DFT results

## Zn2Sn2AsBiSb2 in C2
HISS results
energy of mixing from Zn2Sn2AsSb3 and Zn2Sn2AsBi3 in the C2 structure: -1.563 meV/atom